| Crystal | Space group | System | Method | Remark | Result | experimental value |
|---|---|---|---|---|---|---|
| HfNb6MoN8 | Pmm2 | V substituting for Nb (site 3 of 6), 1 in 12 | DFT (r2SCAN) | - | ΔE_sub 0.43 eV | - |
| Al2LaSc | Fm-3m, #225 | substitutional yttrium on the scandium site, 1/8 substitution | PET-OMat-S (machine-learned potential) | - | ΔE_sub -0.02 eV | - |
| LaP5Y4 | Immm, #71 | (0 1 0) surface, 11.4-Å-thick slab | r²SCAN+SOC | - | workfunction 3.91 eV | - |
| TaSi2C3 | I-4m2 | (100) surface, 6.3 Å film | DFT (PBEsol) | - | ionization potential (IP) 4.33 eV | - |
| Ba2O2RuSe2 | C2/m, #12 | - | B3PW91 | - | calculated largest gap near E_F 2.055 eV; calculated energy separation between the highest filled and lowest empty states 2.055 eV; maximum spin magnetic moment on a single atom 1.554 μ_B | - |
| Ruddlesden-Popper Ba2O4Zr | I4/mmm, #139 | substitutional gadolinium on the barium site, 1/10 substitution | hybrid DFT (HSE06) | - | calculated largest gap near E_F 4.415 eV; calculated energy separation between the highest filled and lowest empty states 0.000 eV | - |
| hexagonal La2O3 | P-3m1, #164 | - | DFT (PBEsol) | - | calculated band gap 3.77 eV | band gap 6.0 eV (approximate) |
| Bi2O7Pt2 | Fd-3m, #227 | - | MS0 | - | calculated largest gap near E_F 1.014 eV; calculated energy separation between the highest filled and lowest empty states 1.014 eV | - |
| Al2As6Ga3In | C2, #5 | (1 0 0) surface, 6.1-Å-thick slab | HISS+SOC | - | EA 4.70 eV | - |
| GaNbZr | P4/nmm, #129 | - | SevenNet-l3i5 (machine-learned potential) | - | second-order elastic constant C11 134.2 GPa; second-order elastic constant C12 140.2 GPa; second-order elastic constant C13 98.50 GPa; second-order elastic constant C33 218.2 GPa; second-order elastic constant C44 36.01 GPa | - |
| FeMg2O6Ta | R3, #146 | - | DFT (PBEsol) | not the ground state | heat of formation -2.44 eV atom⁻¹ | - |
| Cu2ZnGeTe4 | I-4 | Ta substituting for Cu (site 2 of 2), 1 in 8 | SCAN+rVV10 | doubtful: it includes the strain energy of another functional's geometry | ΔE_sub 2.23 eV | - |